Calculated properties

InGa3N4 in R3m
functional: r²SCAN
crystal density: 6.368 g/cm^3
mean NN distance: 1.960 Å
a-axis lattice constant: 3.263 Å
c: 32.24 Å
average of the 4 shortest interatomic distances from the N site: 2.006 Å

B3PAsSb in Cm
functional: r²SCAN
crystal density: 5.040 g/cm^3
mean NN distance: 2.031 Å
a-axis lattice constant: 11.38 Å
cell length b: 3.426 Å
c: 4.865 Å
cell angle beta (conventional cell): 115.3 degrees

CoAgCu3 in R3m
functional: r²SCAN
crystal density: 9.360 g/cm^3
mean NN distance: 2.543 Å
a-axis lattice constant: 2.612 Å
c: 32.19 Å
average of the 12 shortest interatomic distances from the Co site: 2.635 Å

TiZrC in R-3m
functional: r²SCAN
crystal density: 5.501 g/cm^3
mean NN distance: 2.185 Å
a-axis lattice constant: 3.214 Å
c: 30.58 Å
average of the 3 shortest interatomic distances from the Zr site: 2.296 Å

MgZnO2 in C2/c
functional: PBEsol
crystal density: 4.762 g/cm^3
mean NN distance: 1.888 Å
a-axis lattice constant: 11.16 Å
cell length b: 3.038 Å
c: 5.387 Å
cell angle beta (conventional cell): 111.7 degrees

Hg2SeS in P-4m2
functional: PBEsol
crystal density: 7.809 g/cm^3
mean NN distance: 2.584 Å
mean Se–neighbor distance (4 nearest neighbors): 2.650 Å
mean S–neighbor distance (4 nearest neighbors): 2.563 Å

Mo2PtRh in I4/mmm
functional: r²SCAN
crystal density: 13.74 g/cm^3
mean NN distance: 2.713 Å
a-axis lattice constant: 3.836 Å
c: 8.048 Å
average of the 12 shortest interatomic distances from the Pt site: 2.757 Å

SiGe3O8 in C2
functional: PBEsol
crystal density: 3.516 g/cm^3
mean NN distance: 1.700 Å
a-axis lattice constant: 7.063 Å
cell length b: 7.056 Å
c: 7.087 Å
cell angle beta (conventional cell): 90.03 degrees